Computed values

CrFeAs2 (P-3m1, no. 164), +0.5% biaxial strain in the (0001) plane by DFT (PBE) -> net spin moment 0.63 Bohr magnetons per atom
Fe5Pd2PtNi2 (P4mm, no. 99), on the lattice of Fe5Co2PtNi2 by rSCAN -> net spin moment 1.78 Bohr magnetons per atom
CrTiNbN3 (P-3m1), +1.2% uniaxial strain along [0001] by rSCAN -> net spin moment 0.40 Bohr magnetons per atom
MgTiCrO5 (P-1) by r2SCAN meta-GGA -> net spin moment 0.25 Bohr magnetons per atom